First-principles data

We ran r²SCAN on ScPSe in Pnma, #62 and found that its electric field gradient V_zz at Se is 3.79 ×10²¹ V/m² and its Se quadrupolar asymmetry parameter η_Q is 0.26.
When Pd3SrB in I4mm, #107 is calculated with r²SCAN, the electric field gradient V_zz at Sr is -1.78 ×10²¹ V/m², the Sr quadrupolar asymmetry parameter η_Q is 0.00, the absolute value of eQV_zz/h at the strontium nucleus is 13.1 MHz, the highest Sr NQR frequency is 2.18 MHz, the electric field gradient V_zz at B is -0.64 ×10²¹ V/m² and the B quadrupolar asymmetry parameter η_Q is 0.00.
When NHXeSF11As in P-1, #2 is calculated with r2SCAN+rVV10, the electric field gradient V_zz at As is 3.24 ×10²¹ V/m², the As quadrupolar asymmetry parameter η_Q is 0.11, the absolute value of eQV_zz/h at the arsenic nucleus is 24.3 MHz, the highest As NQR frequency is 12.2 MHz, the electric field gradient V_zz at N is -13.0 ×10²¹ V/m² and the N quadrupolar asymmetry parameter η_Q is 0.86.
When Pt2RhMgB in P4/mmm, #123 is calculated with r²SCAN, the electric field gradient V_zz at Mg is 0.18 ×10²¹ V/m², the Mg quadrupolar asymmetry parameter η_Q is 0.00, the absolute value of eQV_zz/h at the magnesium nucleus is 0.853 MHz, the highest Mg NQR frequency is 0.256 MHz, the electric field gradient V_zz at Rh is 1.41 ×10²¹ V/m² and the Rh quadrupolar asymmetry parameter η_Q is 0.00.
We ran r²SCAN on La4CS3 in P2/c, #13 and found that its electric field gradient V_zz at C is -0.11 ×10²¹ V/m² and its C quadrupolar asymmetry parameter η_Q is 0.04.
When KSr2PuBr8 in P2/m is calculated with r2SCAN+U, the electric field gradient V_zz at K is -1.11 ×10²¹ V/m², the K quadrupolar asymmetry parameter η_Q is 1, the absolute value of eQV_zz/h at the potassium nucleus is 1.62 MHz, the highest K NQR frequency is 0.935 MHz, the electric field gradient V_zz at Sr is -2.17 ×10²¹ V/m² and the Sr quadrupolar asymmetry parameter η_Q is 0.58.
When ZnNaAsO4 in P63, #173 is calculated with r²SCAN, the electric field gradient V_zz at Zn is 2.24 ×10²¹ V/m², the Zn quadrupolar asymmetry parameter η_Q is 0.46, the absolute value of eQV_zz/h at the zinc nucleus is 6.60 MHz, the highest Zn NQR frequency is 1.91 MHz, the electric field gradient V_zz at As is -1.26 ×10²¹ V/m² and the As quadrupolar asymmetry parameter η_Q is 0.77.
We ran r²SCAN on CrBaN3 in P21/m, #11 and found that its electric field gradient V_zz at Ba is 2.62 ×10²¹ V/m², its Ba quadrupolar asymmetry parameter η_Q is 0.34, its absolute value of eQV_zz/h at the barium nucleus is 14.9 MHz, its highest Ba NQR frequency is 7.61 MHz, its electric field gradient V_zz at Cr is 0.82 ×10²¹ V/m² and its Cr quadrupolar asymmetry parameter η_Q is 0.38.